First-principles data

We ran GGA-PBEsol on the Ba2InO3Br(100) surface in P4/nmm (t_film = 4.2 Å) and found that its EA is 3.0 eV.